B3PAsSb (P3m1), (11-20) surface, 3.4 Å film
functional: LDA
surface energy: 1.2 J/m2

HfTa2Si6 (C222), neutral N interstitial (N(i)), pure-element reservoirs, 36-atom supercell
functional: r²SCAN+D3(BJ)-ATM+SOC
remark: doubtful: it includes the strain energy of another functional's geometry
formation energy: 0.7 eV